formula  symmetry  method  net magnetic moment μ [μB per atom]
Rb$_2$MnI$_6$  P$\bar{3}$m1, No. 164  PBE  0.00